Computed values

FeSi-type RuSi (P213), Li substituting for Si, 1 in 16 by DFT-LDA (remark: doubtful: it includes the strain energy of another functional's geometry) -> substitution energy 1.53 eV
CaBiS2Br (C2/m), Cl_S defect (4-fold site), substitution level 1/12 by r2SCAN+D3(BJ)-ATM (remark: doubtful: it includes the strain energy of another functional's geometry) -> substitution energy 0.15 eV
In2Te5 (P1), Mn substituting for In (site 2 of 2), 1 in 8 by SOGGA (remark: doubtful: it includes the strain energy of another functional's geometry) -> substitution energy 1.06 eV
Hf2Pd3In (P-3m1), Al substituting for In, 1 in 6 by GGA-PBEsol -> substitution energy -0.58 eV
3C-GaP, Mo_Ga defect, substitution level 1/16 by SevenNet-0 (machine-learned potential) -> substitution energy 1.41 eV
Zn2SiO5 (Cm), Cu_Zn defect, substitution level 1/8 by r²SCAN -> substitution energy 2.39 eV
VMo2CrN4 (P3m1), Ti_V defect, substitution level 1/4 by GGA-PBEsol -> substitution energy -0.75 eV
Mg2Ta2Ir3 (R-3m), Ru_Ir defect (11-fold site), substitution level 1/12 by PET-MAD-S 1.6 (machine-learned potential) -> substitution energy 0.77 eV
SrPtGa3 (I4mm), Ag_Pt defect, substitution level 1/5 by SevenNet-l3i5 (machine-learned potential) -> substitution energy 1.52 eV
Ti3Sn (Pm-3m), Pb_Sn defect, substitution level 1/8 by DFT-LDA (remark: doubtful: it includes the strain energy of another functional's geometry) -> substitution energy 0.91 eV
Ag2O3 (Fdd2), Sc_Ag defect, substitution level 1/12 by PET-MAD-S 1.6 (machine-learned potential) -> substitution energy -9.10 eV
ZrSiO4 (I41/amd), B substituting for Si, 1 in 8 by PET-OMat-S (machine-learned potential) -> substitution energy 3.14 eV